Within r²SCAN+rVV10, a tetragonal AlInP₂ (112) [zincblende (110)]/cubic Lu₂O₃ (110) junction is found to have a W_sep of 0.934 J/m2, a shortest interfacial contact distance of 1.78 angstrom and an interface dipole barrier of 1.67 eV.